We ran RPBE on Mo_Si-V_Si pair in tetragonal moly disilicide (#139) (remark: the same calculation in r2SCAN missed its lab check on diffusion in compounds; uses lower magnetic states in which it wasn't relaxed; may not be converged with the cell's size) and found that its E$_f$,eff (300 °C, stoichiometric composition) is 5.14 eV. When the Ti adatom on TiSi$_2$(011) (C54 phase, Si-terminated) (top atoms shifted to the lowest form found in the cut's own cell, with a the shortest axis and c the longest) is calculated with GGA-PBEsol (remark: not checked against measurements; its lowest form is Si vacancy plus Si adatom plus Ti adatom; a lower form of the defect may exist; this form of the face wouldn't be stable in equilibrium), the E$_f$,eff (300 °C, stoichiometric bulk reference) is 0.29 eV.